Calculated properties

cubic cobalt disilicide (CoSi2) (Fm-3m), freestanding 3.07 nm thick membrane with (111) surface orientation, made, 30 atomic layers, both faces Si-terminated and cut 0.77 Å above the next Co layer, with 8.2 H atoms/nm² adsorbed in an ordered layer on the top face, 300 K, current along [1-21] / PBEsol on rescaled r²SCAN geometries (remark: not checked against measurements) / ballistic Landauer conductance per width 27.9 G₀/nm / ballistic conductance normalised to cross-sectional area 0.704 ×10¹⁵ S/m² / specific ballistic conductance (G/A) divided by its bulk value 0.860 / electrical conductivity normalized to the bulk value for the same constant relaxation time 0.706 / fraction of the adsorbate-free film's ballistic conductance along the same lattice direction 0.924
PtAl (P213), free-standing 1.69 nm thick (111) film, 24 atomic layers, unlike faces with the top one Pt-terminated and cut 0.87 Å above the next Al layer, 300 K, current along [10-1] / RPBE on rescaled r²SCAN geometries (remark: not checked against measurements) / ballistic Landauer conductance per width 4.41 G₀/nm / ballistic conductance normalised to cross-sectional area 0.199 ×10¹⁵ S/m² / specific ballistic conductance (G/A) divided by its bulk value 0.882 / electrical conductivity normalized to the bulk value for the same constant relaxation time 0.468
MoP (P-6m2), free-standing 1.12 nm thick (10-10) film, 8 atomic layers, unlike faces with the top one P-terminated, with 9.7 F atoms/nm² adsorbed in an ordered layer on the top face, 300 K, current along [1-210] / PBEsol on rescaled r²SCAN geometries (remark: not checked against measurements) / ballistic Landauer conductance per width 7.94 G₀/nm / ballistic conductance normalised to cross-sectional area 0.552 ×10¹⁵ S/m² / specific ballistic conductance (G/A) divided by its bulk value 0.880 / electrical conductivity normalized to the bulk value for the same constant relaxation time 0.617 / fraction of the adsorbate-free film's ballistic conductance along the same lattice direction 0.977
Mo (Im-3m), free-standing 1.1 nm thick (100) film, 7 atomic layers, with 10.1 H atoms/nm² adsorbed in an ordered layer on the top face, 300 K, current along [011] / r2SCAN meta-GGA (remark: not checked against measurements) / conductance per unit width in the ballistic limit (Fermi energy shifted by -0.2 eV) 11.8 G₀/nm / conductance per unit width in the ballistic limit (Fermi energy shifted by -0.1 eV) 11.9 G₀/nm / conductance per unit width in the ballistic limit (Fermi energy shifted by +0.1 eV) 11.8 G₀/nm / conductance per unit width in the ballistic limit (Fermi energy shifted by +0.2 eV) 11.8 G₀/nm
Ta (Im-3m), free-standing 0.94 nm thick (110) film, 4 atomic layers, 300 K, current along [1-1-1] / r2SCAN meta-GGA (remark: not checked against measurements) / conductance per unit width in the ballistic limit (Fermi energy shifted by -0.2 eV) 18.3 G₀/nm / conductance per unit width in the ballistic limit (Fermi energy shifted by -0.1 eV) 16.2 G₀/nm / conductance per unit width in the ballistic limit (Fermi energy shifted by +0.1 eV) 15.6 G₀/nm / conductance per unit width in the ballistic limit (Fermi energy shifted by +0.2 eV) 15.1 G₀/nm
cubic ruthenium aluminide (RuAl) (Pm-3m), freestanding 0.78 nm thick membrane with (111) surface orientation, made, 9 atomic layers, both faces Al-terminated, with 6.5 O atoms/nm² adsorbed in an ordered layer on the top face, 300 K, current along [10-1] / RPBE on rescaled r²SCAN geometries (remark: not checked against measurements) / conductance per unit width in the ballistic limit (Fermi energy shifted by -0.2 eV) 4.97 G₀/nm / conductance per unit width in the ballistic limit (Fermi energy shifted by -0.1 eV) 4.08 G₀/nm / conductance per unit width in the ballistic limit (Fermi energy shifted by +0.1 eV) 4.52 G₀/nm / conductance per unit width in the ballistic limit (Fermi energy shifted by +0.2 eV) 5.10 G₀/nm
hexagonal ruthenium (Ru) (P63/mmc), freestanding 0.23 nm thick membrane with (10-10) surface orientation, made, 2 atomic layers, both faces Ru-terminated and cut 0.78 Å above the next layer, 300 K, current along [0001] / PBEsol on rescaled r²SCAN geometries (remark: not checked against measurements; the relaxation wasn't fully converged) / ballistic Landauer conductance per width 6.07 G₀/nm / ballistic conductance normalised to cross-sectional area 2.02 ×10¹⁵ S/m² / specific ballistic conductance (G/A) divided by its bulk value 1.19 / electrical conductivity normalized to the bulk value for the same constant relaxation time 0.659 / relative contribution of the majority spin channel to the total ballistic conductance 49 %
hexagonal osmium (Os) (P63/mmc), freestanding 0.22 nm thick membrane with (0001) surface orientation, made, 1 atomic layer, 300 K, current along [1-100] / PBEsol on rescaled r²SCAN geometries (remark: not checked against measurements; the relaxation wasn't fully converged; functionals differ widely on its moments) / ballistic Landauer conductance per width 11.0 G₀/nm / ballistic conductance normalised to cross-sectional area 3.97 ×10¹⁵ S/m² / specific ballistic conductance (G/A) divided by its bulk value 3.50 / electrical conductivity normalized to the bulk value for the same constant relaxation time 3.72 / relative contribution of the majority spin channel to the total ballistic conductance 45 %
hexagonal tungsten carbide (WC) (P-6m2), freestanding 1.17 nm thick membrane with (11-20) surface orientation, made, 8 atomic layers, 300 K, current along [0001] / PBEsol on rescaled r²SCAN geometries (remark: not checked against measurements; functionals differ widely on its moments) / ballistic Landauer conductance per width 7.00 G₀/nm / ballistic conductance normalised to cross-sectional area 0.467 ×10¹⁵ S/m² / specific ballistic conductance (G/A) divided by its bulk value 1.91 / electrical conductivity normalized to the bulk value for the same constant relaxation time 1.25
cubic rhodium (Rh) (Fm-3m), freestanding 1.1 nm thick membrane with (111) surface orientation, made, 5 atomic layers, 300 K, current along [1-21] / PBEsol on rescaled r²SCAN geometries (remark: not checked against measurements; functionals differ widely on its moments) / ballistic Landauer conductance per width 26.2 G₀/nm / ballistic conductance normalised to cross-sectional area 1.86 ×10¹⁵ S/m² / specific ballistic conductance (G/A) divided by its bulk value 0.801 / electrical conductivity normalized to the bulk value for the same constant relaxation time 0.669
cubic cobalt aluminide (CoAl) (Pm-3m), freestanding 3.99 nm thick membrane with (110) surface orientation, made, 20 atomic layers, 300 K, current along [001] / GGA-PBEsol (remark: not checked against measurements) / ballistic Landauer conductance per width 26.2 G₀/nm / ballistic conductance normalised to cross-sectional area 0.509 ×10¹⁵ S/m² / specific ballistic conductance (G/A) divided by its bulk value 1.05 / electrical conductivity normalized to the bulk value for the same constant relaxation time 0.864
cubic copper (Cu) (Fm-3m), freestanding 0.62 nm thick membrane with (111) surface orientation, made, 3 atomic layers, with 9 O atoms/nm² adsorbed in an ordered layer on the top face, 300 K, current along [10-1] / r2SCAN meta-GGA (remark: not checked against measurements; magnetic here, unlike the bulk, perhaps spuriously; functionals differ widely on its moments) / conductance per unit width in the ballistic limit (Fermi energy shifted by -0.2 eV) 5.14 G₀/nm / conductance per unit width in the ballistic limit (Fermi energy shifted by -0.1 eV) 5.24 G₀/nm / conductance per unit width in the ballistic limit (Fermi energy shifted by +0.1 eV) 4.93 G₀/nm / conductance per unit width in the ballistic limit (Fermi energy shifted by +0.2 eV) 5.17 G₀/nm